surface reaction BH3* → BH2* + H* over Rh(111) in the presence of 1.9 adsorbed acac groups per nm², 1.57 nm² cell, acac: acetylacetonate by harmonic transition-state theory on r2SCAN+rVV10//rev-vdW-DF2 (remark: the same calculation in rev-vdW-DF2 missed its lab check on clean surfaces' barriers; the slab's lower magnetic state isn't used) => log10 of the rate constant of the forward reaction in s⁻¹ at 200 °C 13.0, log10 of the rate constant of the forward reaction in s⁻¹ at 300 °C 13.1, log10 of the rate constant of the forward reaction in s⁻¹ at 400 °C 13.1, log₁₀(k_−1/s⁻¹), reverse step, per site with θ = 1 for each reacting adsorbate, T = 300 °C 11.3
CH3CH2OH* → CH3CHOH* + H* on Ru(0001) at a DMPD precoverage of 1.3 nm⁻², 1.59 nm² cell, dmpd: 2,4-dimethylpentadienyl by harmonic transition-state theory on rev-vdW-DF2 (remark: this method missed its lab check on clean surfaces' barriers) => log10 of the rate constant of the forward reaction in s⁻¹ at 200 °C 6.6, log10 of the rate constant of the forward reaction in s⁻¹ at 300 °C 7.6, log10 of the rate constant of the forward reaction in s⁻¹ at 400 °C 8.3, log₁₀(k_−1/s⁻¹), reverse step, per site with θ = 1 for each reacting adsorbate, T = 300 °C 5.7
reaction CH3CH* + O* → CH3C* + OH* on the Ir(100) surface by harmonic transition-state theory on r2SCAN+rVV10//rev-vdW-DF2 (remark: the same calculation in rev-vdW-DF2 missed its lab check on barriers; a lower minimum lies just before the saddle) => 200 °C forward rate constant per site at unit coverages, log10(k/s⁻¹) 9.6, 300 °C forward rate constant per site at unit coverages, log10(k/s⁻¹) 10.1, 400 °C forward rate constant per site at unit coverages, log10(k/s⁻¹) 10.5
NiCl2* → NiCl* + Cl* on Al-precovered Al/Ni-terminated NiAl(110) (12.8 Al/nm²), in-plane cell area 0.94 nm² by harmonic transition-state theory on r2SCAN+rVV10//rev-vdW-DF2 (remark: the same calculation in rev-vdW-DF2 missed its lab check on clean surfaces' barriers; it may split as it lands) => log10 of the rate constant of the forward reaction in s⁻¹ at 200 °C 5.6, log10 of the rate constant of the forward reaction in s⁻¹ at 300 °C 6.8, log10 of the rate constant of the forward reaction in s⁻¹ at 400 °C 7.7
the reaction SiH2OH* → SiH2* + OH* on Mo/Si-terminated tetragonal MoSi2(110) by harmonic transition-state theory on rev-vdW-DF2 (remark: this method missed its lab check on barriers) => log10 of the rate constant of the forward reaction in s⁻¹ at 200 °C 5.0, log10 of the rate constant of the forward reaction in s⁻¹ at 300 °C 6.3, log10 of the rate constant of the forward reaction in s⁻¹ at 400 °C 7.1, log₁₀(k_−1/s⁻¹), reverse step, per site with θ = 1 for each reacting adsorbate, T = 300 °C 6.2
cleavage of the bond between Al and N(CH3)2 in CpAl(N(CH3)2)2* yielding CpAl(N(CH3)2)* + N(CH3)2* on the Al/Ru-terminated RuAl(110) slab by harmonic transition-state theory on RPBE//rev-vdW-DF2 (remark: an adsorbate's ring lies on the surface, and has nearly left its metal) => log10 of the rate constant of the forward reaction in s⁻¹ at 200 °C 1.3, log10 of the rate constant of the forward reaction in s⁻¹ at 300 °C 3.4, log10 of the rate constant of the forward reaction in s⁻¹ at 400 °C 4.9, log₁₀(k_−1/s⁻¹), reverse step, per site with θ = 1 for each reacting adsorbate, T = 300 °C 7.2
the reaction Cu(Me-amd)* → Cu(CH3NC(CH3)NCH2)* + H* on Al-terminated θ-CuAl2(001) precovered with 6.8 CH3 per nm², 1.46 nm² cell, Me-amd: N,N'-dimethylacetamidinate by harmonic transition-state theory on optB88-vdW//rev-vdW-DF2 (remark: the same calculation in rev-vdW-DF2 missed its lab check on clean surfaces' barriers; the surface itself rearranges; the layer rearranges into a higher form than its reference, and a lower one may exist; may be too fast, as any rise to the separated fragments isn't counted) => log10 of the rate constant of the forward reaction in s⁻¹ at 200 °C -1.7, log10 of the rate constant of the forward reaction in s⁻¹ at 300 °C 0.9, log10 of the rate constant of the forward reaction in s⁻¹ at 400 °C 2.8, log10(reaction probability per collision from the gas) at 300 °C, site blocking by the layer ignored 0.0
reaction Al(CH3CH(CH2)CH3)2(acac)* → Al(CH3CH(CH2)CH3)2* + acac* on Al/Cu-terminated η2-CuAl(001) (axes b < c < a), acac: acetylacetonate by harmonic transition-state theory on RPBE//rev-vdW-DF2 (remark: only an estimate, as no saddle converged) => log10 of the rate constant of the forward reaction in s⁻¹ at 200 °C -1.2, log10 of the rate constant of the forward reaction in s⁻¹ at 300 °C 1.5, log10 of the rate constant of the forward reaction in s⁻¹ at 400 °C 3.3, log₁₀(k_−1/s⁻¹), reverse step, per site with θ = 1 for each reacting adsorbate, T = 300 °C 2.4, log10 of the fraction of gas-phase collisions with the surface that lead to reaction at 300 °C -18.2